{"compound": "amorphous Y2O3", "system": "Sr on Y's site, mean over sites", "method": "hybrid DFT (HSE06)", "remark": "this method missed its lab check; a learned potential made the glass", "0 → -1 charge transition level above the valence band top, atoms fixed in the relaxed structure of charge state 0 [eV]": 2.84, "vertical CTL (0 → -1) depth from the CBM [eV]": 2.38}
{"compound": "amorphous SiO2", "system": "V on Si's site, mean over sites", "method": "hybrid DFT (HSE06)", "remark": "this method missed its lab check; a learned potential made the glass; HSE06 spreads holes too much in silica", "+1 → 0 charge transition level above the valence band top, atoms fixed in the relaxed structure of charge state +1 [eV]": 3.83, "vertical CTL (+1 → 0) depth from the CBM [eV]": 3.66, "0 → +1 charge transition level above the valence band top, atoms fixed in the relaxed structure of charge state 0 [eV]": 1.28, "vertical CTL (0 → +1) depth from the CBM [eV]": 6.21, "0 → -1 charge transition level above the valence band top, atoms fixed in the relaxed structure of charge state 0 [eV]": 6.12, "vertical CTL (0 → -1) depth from the CBM [eV]": 1.37}